Simulation summary

Sc₂VO₄(AsO₄) in I4̄m2 | r2SCAN+rVV10 | formation enthalpy: -2.86 eV per atom
NaTlS in R3̄m | DFT (r2SCAN) | formation enthalpy: -0.84 eV per atom
H2O in I41md | DFT (r2SCAN) | formation enthalpy: -1.03 eV per atom [observed: H2O (ice, P63/mmc): formation enthalpy = -292.72 kJ/mol, or -1.0113 eV/atom (298 K)]
ordered BaZr₀.₆Ti₀.₄O₃ in R3̄m | DFT (r2SCAN) | formation enthalpy: -3.52 eV per atom
NaCaC₂ in Imm2 | DFT (r2SCAN) | formation enthalpy: 0.07 eV per atom
PbInNbS₂ in R3m | DFT (r2SCAN) | formation enthalpy: -0.82 eV per atom
CuSn₂ in Pa3̄ | DFT (r2SCAN) | formation enthalpy: 0.19 eV per atom
alpha-ThSi2-type lanthanum disilicide | DFT (r2SCAN) | formation enthalpy: -0.69 eV per atom [observed: formation enthalpy = -44.4 kcal/mol, or -0.642 eV/atom (298 K)]
Sr₂Mg₂Rh in P2₁/m | DFT (r2SCAN) | formation enthalpy: -0.27 eV per atom
BiInSe in R3̄m | r2SCAN+rVV10 | formation enthalpy: -0.39 eV per atom
Cs₂LuF₅ in I4̄m2 | DFT (r2SCAN) | formation enthalpy: -3.63 eV per atom
reedmergnerite (NaSi₃BO₈) | DFT (r2SCAN) | formation enthalpy: -2.86 eV per atom
NaCa(BF₄)₃ in P312 | r2SCAN+rVV10 | formation enthalpy: -3.31 eV per atom
Cu₂OF₃ in P1̄ | DFT (r2SCAN) | formation enthalpy: -1.40 eV per atom
CuHg₂S₂I in Cmc2₁ | r2SCAN+rVV10 | formation enthalpy: -0.25 eV per atom
Ba₃MgGa₅ in R32 | DFT (r2SCAN) | formation enthalpy: -0.46 eV per atom
Rb₃LuGe₃O₉ in C222₁ | DFT (r2SCAN) | formation enthalpy: -2.20 eV per atom
Y₂Ti₂Si₂H in I4/mmm | r2SCAN+rVV10 | formation enthalpy: -0.77 eV per atom
LiTi₂O₄ in Imm2 | DFT (PBEsol) | formation enthalpy: -2.90 eV per atom
Sr₄As₂O in I4/mmm | DFT (r2SCAN) | formation enthalpy: -1.85 eV per atom
LaY in R3̄m | DFT (PBEsol) | formation enthalpy: 0.02 eV per atom
CsK₃AuBi in Cmcm | DFT (r2SCAN) | formation enthalpy: -0.42 eV per atom
YPt₂In in P6₃/mmc | DFT (PBEsol) | formation enthalpy: -0.96 eV per atom
SrRh₂Si₂ in I4/mmm | DFT (r2SCAN) | formation enthalpy: -0.98 eV per atom